Simulation summary

crystal & space group & case & theory & remark & result \\
\hline
rhombohedral As₂Te₃ & - & nanosheet, 3L & r²SCAN+D3(BJ) & - & electron affinity 4.36 eV \\
ZrP2O7 & Pnnm & (001) surface, 10.9 Å film & r2SCAN meta-GGA & - & surface energy 1.19 J/m² \\
Cr3Si-type Nb₃Pt & - & lutetium-on-platinum substitution (Lu_Pt), site fraction 1/8 & AM05 & - & density of states within about 0.4 eV of the Fermi level 1.050 states/eV per atom \\
lanthanum manganese titanium germanide LaMnTiGe₂ & I-4m2, tetragonal & (100) facet, 8.1 Å thick film & GGA-PBEsol & doubtful & density of states within about 0.2 eV of the Fermi level 0.777 states/eV per atom; spin polarisation near the Fermi level -15.39 %; largest spin moment on one atom 2.873 μB \\
α-Zn₃P₂ & - & chlorine-on-phosphorus substitution (Cl_P) (site 1 of 3), site fraction 1/16 & GGA-PBEsol & - & computed gap between filled and empty levels 0.000 eV \\
Nb₈Rh intermetallic & I4/mmm, tetragonal & (110) facet, 20.5 Å thick film & GGA-PBEsol & - & work function 4.62 eV \\
ordered BaMg₂In₀.₅Ga₁.₅ & P-4m2, tetragonal & zinc-on-indium substitution (Zn_In), site fraction 1/4 & r2SCAN meta-GGA & - & density of states within about 0.4 eV of the Fermi level 0.598 states/eV per atom \\
Co2NiPtCu6 & Pm & - & HSE06 hybrid DFT & doubtful: the cell isn't fully relaxed & magnetic moment 0.53 μB per atom \\
yttrium tantalum selenide YTa₇Se₄ & Amm2, orthorhombic & middle impurity pair & rev-vdW-DF2 & - & density of states within about 0.4 eV of the Fermi level 0.610 states/eV per atom \\
MgMnRhPt intermetallic & F-43m, cubic & (110) facet, 8.6 Å thick film & MACE-MPA-0 (machine-learned potential) & - & surface energy 1.47 J/m² \\
yttrium ruthenium phosphide YRu₄P₂ & P4₂/mnm, tetragonal & (001) facet, 5.6 Å thick film & GGA-PBEsol & - & density of states within about 0.2 eV of the Fermi level 1.218 states/eV per atom \\
Ag₃Al intermetallic & C2/c, monoclinic & (001) facet, 4.7 Å thick film & mBEEF & - & work function 4.53 eV \\
gadolinium copper oxide GdCu₂O₄ & I4₁/a, tetragonal & neutral antisite gadolinium on the copper sublattice (Gd_Cu), 28-atom supercell, elemental reference states & PET-OMat-S (machine-learned potential) & - & formation energy -5.03 eV \\
ordered Sr₄Te₁.₅Se₁.₅ & C2/m, monoclinic & - & PET-OMAD-S (machine-learned potential) & - & shear modulus (Hill average) 16.81 GPa; Young's modulus (Hill average) 41.60 GPa; highest zone-centre vibration of the computed cell 162.5 cm⁻¹; energy of mixing from Sr4Te3 and Sr4Se3 in the R-3m structure 17.55 meV/atom; Poisson's ratio (Hill average) 0.237; longitudinal speed of sound in a polycrystal 3.385 km/s \\
strontium iron oxide Sr₂FeO₃ & Immm, orthorhombic & (001) facet, 12.4 Å thick film & HISS & - & magnetic moment 0.67 μB per atom \\
F6 Ge1 Sr1 & R-3, rhombohedral & neutral strontium vacancy (V_Sr), simulation box of 32 atoms & vdW-DF2 & - & net spin moment of the cell 2 μB; largest spin moment on one atom 0.212 μB \\
B2 Co1 Ga1 O6 & R-3, rhombohedral & neutral oxygen vacancy (V_O), simulation box of 40 atoms & r2SCAN meta-GGA & - & mean outward shift of the defect site's first shell of neighbours 0.778 Å; largest shift of a host atom 0.971 Å \\
MgHgZn2Te4 & R3m & - & r2SCAN meta-GGA & - & lattice constant a 4.454 Å; lattice constant c 44.02 Å \\
NbPt₂ intermetallic & Immm, orthorhombic & (110) facet, 6.8 Å thick film & HSE06 hybrid DFT & - & density of states within about 0.2 eV of the Fermi level 0.433 states/eV per atom \\
Ta₃Mo₅ intermetallic & I4mm, tetragonal & (100) facet, 6.7 Å thick film & r²SCAN+SOC & doubtful: it includes the strain energy of another functional's geometry & surface energy 3.09 J/m² \\
strontium calcium zinc arsenide SrCaZnAs₂ & Cmc2₁, orthorhombic & (010) facet, 8.2 Å thick film & r2SCAN meta-GGA & - & electron affinity 1.84 eV \\
Ge1 Sn1 Te3 & - & indium-on-germanium substitution (In_Ge) in a sheet, site fraction 1/6 & r2SCAN meta-GGA & - & work function 4.99 eV \\
orthorhombic MnAl₆ & - & germanium-on-manganese substitution (Ge_Mn), site fraction 1/6 & DFT-LDA & doubtful: it includes the strain energy of another functional's geometry & substitution energy 2.85 eV \\
Mg3Se2Te & Cc & - & r²SCAN+rVV10 & doubtful: it includes the strain energy of another functional's geometry & formation energy -1.30 eV per atom \\